DFT results

Calculations on the (110) surface of La3Zn2Al in P4/mmm (13.0 Å film) with optB88-vdW yield a density of states within about 0.2 eV of the Fermi energy of 0.865 states/eV per atom.
With HSE06, we obtain for the CoPdAs$_{6}$ (100) surface in C2/m (8.4 Å film) a WF of 4.7 eV.
With PBEsol+DMFT, we obtain for the neutral Y vacancy in Y$_{3}$MnAl$_{3}$Ge$_{2}$ in P-62m (27-atom cell) (remark: not the ground state) a largest long-lived d-shell local moment in the paramagnetic state of 3.037 μ_B and a maximum instantaneous local moment of a d shell of 3.269 μ_B.
With r2SCAN, we obtain for a neutral Ni-on-Cu antisite defect in Co$_{2}$NiCu in P3m1 (36-atom cell) a density of states within about 0.4 eV of the Fermi energy of 0.742 states/eV per atom, an electron spin polarization in an energy window around E$_{F}$ of -58.74 %, a total spin magnetic moment of the cell of 39.1 μ_B and a largest local magnetic moment (spin contribution) of 1.901 μ_B.
With HSE06, we obtain for a Bi-for-Ge substitution in thortveitite-type In$_{2}$Ge$_{2}$O$_{7}$ in C2/m (1 in 6) an a-axis length of 6.645 Å, a unit-cell parameter b of 9.028 Å, a cell length c of 5.011 Å, an average nearest-neighbor distance at the 4-coordinate dopant site of 2.065 Å and a relative change in volume per atom of 2.451 %.
With PBEsol, we obtain for an Ir-for-Ti substitution in tetragonal SrTiO$_{3}$ in I4/mcm (1 in 8) a substitutional energy of 7.6 eV.
With TM, we obtain for Pt substituting for Ge in ZnGeO3 in Pnma (1 in 8) (remark: doubtful: it includes the strain energy of another functional's geometry) a substitutional energy of 4.0 eV.
With AM05, we obtain for a neutral Au-on-Ag antisite (next to 9 Ag and 3 Au) in Au2Ag2In in R3m (35-atom cell, from the pure elements) (remark: doubtful: it includes the strain energy of another functional's geometry) an E$_{f}$ of -0.1 eV.